Simulation summary

Ni3Sn4/SiGe(001)
functional: r2SCAN with HSE06 band edges
remark: this method failed its lab check
Schottky barrier Φn: 0.75 eV
Schottky barrier Φp: 0.29 eV

ZrGa2/6H-SiC(000-1)
functional: r2SCAN with HSE06 band edges
remark: this method failed its lab check
Schottky barrier Φn: 1.35 eV
Schottky barrier Φp: 1.56 eV